Within DD-PBE0 on HSE06 geometries, the C(O)–Nb(Zr) pair in m-O2Zr (charge -2, spin 1/2, on the O site with 4 Zr at a mean 2.21 Å, about C1 symmetry, nucleus: Zr with 6 O at 2.08 to 2.30 Å and 1 C at 2.15 Å, 3.3 Å from the atom with the most spin) (remark: hardly checked against measurements for such a metal; the isotropic part is numerically unsure by about 3 MHz; the isotropic part lacks core polarization) is found to have a ⁹¹Zr Fermi contact term A_iso of 5.25 MHz.

Within hybrid DFT (HSE06), the C(O)–W(Hf) pair in hafnium zirconium oxide HfZrO4 (space group Pc, monoclinic) (polar orthorhombic phase, Hf and Zr in alternate (001) planes, charge +1, spin 1/2, on the O site with 2 Hf and 1 Zr at a mean 2.11 Å, about C1 symmetry, nucleus: Zr with 6 O at 2.03 to 2.26 Å and 1 C at 2.36 Å, 2.36 Å from the atom with the most spin) (remark: hardly checked against measurements for such a metal; this charge is never the stable one; the isotropic part is numerically unsure by about 3 MHz; the isotropic part lacks core polarization) is found to have a ⁹¹Zr Fermi contact term A_iso of 3.45 MHz.